Computed values

The recoil ejection of SiH2F from the surface of Si(110), with one H on each top Si atom, then modified (added HF: 3.2 per nm²) (kick along the outward normal to the group SiH2F as a whole, which has 1 Si-Si bond to the surface and whose Si lies 0.95 Å below the highest atom, 1.25 nm² cell at 0 K, one trajectory after a recoil of 5.3 eV) was studied in r²SCAN molecular dynamics, where its perpendicular kinetic energy E_⊥ of SiH2F at 11.8 fs equals 4.65 eV, its perpendicular kinetic energy E_⊥ of SiH2F at 23.8 fs equals 3.66 eV, its perpendicular kinetic energy E_⊥ of SiH2F at 38.8 fs equals 2.62 eV, its perpendicular kinetic energy E_⊥ of SiH2F at 55.3 fs equals 1.74 eV, its perpendicular kinetic energy E_⊥ of SiH2F at 77.8 fs equals 0.92 eV and its perpendicular kinetic energy E_⊥ of SiH2F at 109.3 fs equals 0.47 eV.